Computed values

MACE-MPA-0 (machine-learned potential) predicts that Pb2CaB6O12 (R-3, No. 148) has a lowest optical phonon frequency at Γ (imaginary shown as negative) of 58.53 cm^-1.
PET-MAD-S 1.6 (machine-learned potential) predicts that ordered CdSe0.8Te0.2 (R3m, No. 160) has a lowest optical phonon frequency at Γ (imaginary shown as negative) of 23.27 cm^-1.